When La2Ir4GaSi3 in P-4m2 is calculated with r²SCAN, the density of states within about 0.4 eV of the Fermi energy is 0.521 states/eV per atom.
When a neutral zinc-on-platinum antisite defect in Pt2CuZn in P4/mmm, #123 (32 atoms per supercell) is calculated with PBEsol, the density of states within about 0.4 eV of the Fermi energy is 0.455 states/eV per atom.
We ran HSE06 on a neutral vacancy on the silicon sublattice in BaMg4Ge2Si in P4/mmm, #123 (32 atoms per supercell) and found that its density of states within about 0.4 eV of the Fermi energy is 0.192 states/eV per atom.
We ran r2SCAN+D3(BJ)-ATM on ScZnVO4 in Imma (remark: doubtful: the cell's symmetry or starting geometry may have kept it from a lower structure) and found that its density of states within about 0.4 eV of the Fermi energy is 0.249 states/eV per atom.
When hafnium substituting for vanadium (12-fold site) in V5Se4 in I4/m, #87 (on 1 of 15 sublattice sites) is calculated with r²SCAN, the density of states within about 0.4 eV of the Fermi energy is 0.652 states/eV per atom.
We ran HSE12 on tin ditelluride in P63mc, #186 and found that its density of states within about 0.4 eV of the Fermi energy is 0.255 states/eV per atom.
We ran PBEsol on a neutral Ca interstitial in SrCa3Au4 in P4/mmm (32-atom cell) and found that its density of states within about 0.4 eV of the Fermi energy is 0.609 states/eV per atom.
We ran PBEsol on a neutral vacancy on the zirconium sublattice (site 1 of 3) in Zr5Ge3 in Fmmm, #69 (32 atoms per supercell) and found that its density of states within about 0.4 eV of the Fermi energy is 0.860 states/eV per atom.
We ran LDA on Nb4Ir5 in I4/mmm, #139 and found that its density of states within about 0.4 eV of the Fermi energy is 0.743 states/eV per atom.
When a neutral vacancy on the ruthenium sublattice (next to 9 Al, 1 Ni and 4 Ru) in Ru3NiAl6 in Amm2, #38 (30 atoms per supercell) is calculated with LDA, the density of states within about 0.4 eV of the Fermi energy is 0.379 states/eV per atom.
When Ta3V3Si2 in R32 is calculated with PBEsol, the density of states within about 0.4 eV of the Fermi energy is 1.135 states/eV per atom, the isotropic shear modulus μ (Hill approximation) is 74.09 GPa, the aggregate Young's modulus Y (VRH) is 198.4 GPa, the highest phonon frequency at q = 0 for the cell used in the calculation is 301.1 cm-1, the E_mix (ref. V3Si and Ta3Si, both Pm-3n) is 32.49 meV/atom and the Poisson's ratio from the Hill-averaged bulk and shear moduli is 0.339.
When In3SnBi in C2/m is calculated with SOGGA11 (remark: doubtful), the density of states within about 0.4 eV of the Fermi energy is 0.462 states/eV per atom.